Computed values

Compound	Case	Method	Remark	Minimum adsorbate–substrate bond length d(Cl–Mo) [Å]	d_max(Cl–Mo) to the surface [Å]	Height z (z = 0 at the top heavy atom of the adsorbate-free surface) [Å]
Mo(110), with half a layer of O in threefold hollows (2×1)	Cl atom (bonded to 3 Mo of the surface; one of 2 alike) of reacted TiCl4 (split into Cl2Ti (on Mo and O) and 2 × Cl (on Mo)), coverage 0.89 per nm²	r2SCAN+rVV10	other products may be lower	2.50	2.70	0.9